Calculated properties

## SrPd4P2 [P42/mnm], (211) surface
r2SCAN results
surface energy γ: 0.99 J m⁻²

## BaLa2PdO5 [P4/mbm]
Boltzmann equation in r²SCAN results
coherence fraction κ<sub>C</sub>/(κ<sub>P</sub> + κ<sub>C</sub>) at 300 K from r2SCAN BTE calculations: 17.02 %
max-to-min anisotropy ratio of the phonon thermal conductivity at 300 K from r²SCAN BTE calculations: 1.00
lowest directional κ<sub>L</sub> at 300 K (r2SCAN, phonon BTE): 2.58 W/m-K
mean phonon Γ/ω (r2SCAN, 300 K): 2.9 %
average lattice thermal conductivity at 300 K from the Boltzmann transport equation with r2SCAN: 2.58 W/m-K